formula & space group & case & method & remark & result \\
\hline
Zr$_4$FeZn$_3$ (001) surface & P4/mmm & - & RPBE & - & RPBE adsorption energy of H -0.59 eV \\
Nd$_3$P$_2$Te (10$\bar{1}$2) surface & P$\bar{3}$m1 & - & RPBE & - & RPBE adsorption energy of H 0.506 eV; CO adsorption energy (RPBE) -0.41 eV; ΔE_H* − ΔE_CO* from RPBE 0.91 eV \\
Zr$_5$Se$_4$ (110) surface & I4/m & - & RPBE & - & RPBE adsorption energy of H -0.35 eV; RPBE adsorption energy of S -1.84 eV; RPBE adsorption energy difference E$_{ads}$(H) − E$_{ads}$(S) 1.49 eV \\
TbIrPb (11$\bar{2}$1) surface & P$\bar{6}$2m & - & RPBE & - & RPBE adsorption energy of H -0.521 eV; CO adsorption energy (RPBE) -1.83 eV; ΔE_H* − ΔE_CO* from RPBE 1.31 eV \\
SrMg$_9$Ag$_3$ & C2/m & - & RPBE & −0.15 eV and −0.36 eV on other faces & RPBE adsorption energy of H -0.37 eV \\
Tm$_5$Ni$_2$In$_4$ & Pbam & - & RPBE & - & RPBE adsorption energy of H -0.84 eV \\
LaPdP (10$\bar{1}$2) surface & P6$_3$/mmc & - & RPBE & - & RPBE adsorption energy of H -0.50 eV \\
Hf$_3$PSe$_3$ (100) surface & I4$_1$32 & - & RPBE & - & RPBE adsorption energy of H 0.32 eV \\
Tb$_5$Pd$_2$Sb (001) surface & I4/mcm & - & RPBE & - & RPBE adsorption energy of H -0.75 eV \\
ThCu$_4$Zn$_2$ (110) surface & I4/mmm & - & RPBE & - & RPBE adsorption energy of H -0.406 eV; CO adsorption energy (RPBE) -1.37 eV; ΔE_H* − ΔE_CO* from RPBE 0.96 eV \\
TiMn$_2$ Laves phase (10$\bar{1}$0) surface & - & - & RPBE & relaxed again to a volume 9% smaller than its try's & RPBE adsorption energy of H -0.87 eV \\
Mn$_6$Co$_6$Ga$_3$Ge (11$\bar{2}$0) surface & R$\bar{3}$m & - & RPBE & - & RPBE adsorption energy of H -0.72 eV; RPBE adsorption energy of S -2.372 eV; RPBE adsorption energy difference E$_{ads}$(H) − E$_{ads}$(S) 1.65 eV \\
Pd2AgAu & R3m & (0001) surface & RPBE & - & RPBE adsorption energy of H 0.35 eV \\
Nb$_8$Ga (001) surface & Fmmm & - & RPBE & - & RPBE adsorption energy of H -0.77 eV; RPBE adsorption energy of N -2.16 eV; RPBE adsorption energy difference E$_{ads}$(H) − E$_{ads}$(N) 1.388 eV \\
Sc$_5$Rh$_4$Si$_{10}$ (221) surface & P4/mbm & slab: large & RPBE & - & RPBE adsorption energy of H -0.69 eV \\
FeCo$_4$ (310) surface & I4/m & - & RPBE & - & RPBE adsorption energy of H -0.41 eV; RPBE adsorption energy of N -0.29 eV; RPBE adsorption energy difference E$_{ads}$(H) − E$_{ads}$(N) -0.119 eV \\
IrO$_2$ (iridium dioxide) & P4$_2$/mnm & (110)-oriented surface & RPBE & - & RPBE adsorption energy of H -1.094 eV \\
L11 PtCu & R-3m & (01-12) surface, slab: large & RPBE & - & RPBE adsorption energy of H -0.48 eV \\
FeB-type zirconium monogermanide (001) surface & - & slab: large & RPBE & - & RPBE adsorption energy of H -0.01 eV; RPBE adsorption energy of Cl -1.83 eV; RPBE adsorption energy difference E$_{ads}$(H) − E$_{ads}$(Cl) 1.81 eV \\
Zr$_2$Ge & I4/mcm & - & RPBE & - & RPBE adsorption energy of H -0.916 eV \\
Ca4ZnIn3 & P4/mmm & (110) surface & RPBE & - & RPBE adsorption energy of H -0.32 eV \\
epsilon-titanium monoxide (10$\bar{1}$1) surface & - & - & RPBE & - & RPBE adsorption energy of H -0.76 eV \\
Ir3Ge4 & C2/m & (11-1) surface & RPBE & - & RPBE adsorption energy of H -0.42 eV; OH adsorption energy (RPBE) -0.18 eV; ΔE_H* − ΔE_OH* from RPBE -0.24 eV \\
ErCoGe$_2$ (131) surface & Cmcm & - & RPBE & - & RPBE adsorption energy of H -0.26 eV \\
HgCd$_4$S$_5$ (11$\bar{2}$0) surface & R3m & - & RPBE & relaxed again to a volume 9% larger than its try's & RPBE adsorption energy of H 0.54 eV \\
HfPd$_6$Ge (112) surface & P4/mmm & - & RPBE & - & RPBE adsorption energy of H -0.49 eV; RPBE adsorption energy of S -1.60 eV; RPBE adsorption energy difference E$_{ads}$(H) − E$_{ads}$(S) 1.11 eV \\
Ti$_2$AlN (10$\bar{1}$0) surface & P6$_3$/mmc & - & RPBE & - & RPBE adsorption energy of H -0.649 eV \\
Hf3ZrC2 & R-3m & (01-12) surface, slab: large & RPBE & - & RPBE adsorption energy of H -0.77 eV \\
Sr$_2$Ru$_3$O$_8$ (100) surface & C2/m & slab: large & RPBE & - & RPBE adsorption energy of H -0.322 eV \\
BeGeSb$_2$ & I$\bar{4}$2d & - & RPBE & +0.26 eV on another face & RPBE adsorption energy of H -0.12 eV \\
Hf2NbC3 & P-3m1 & (10-12) surface & RPBE & - & RPBE adsorption energy of H -0.189 eV \\
BaAc$_8$Ir$_4$ (10$\bar{1}$) surface & C2/m & - & RPBE & - & RPBE adsorption energy of H -0.511 eV; CO adsorption energy (RPBE) -1.49 eV; ΔE_H* − ΔE_CO* from RPBE 0.98 eV \\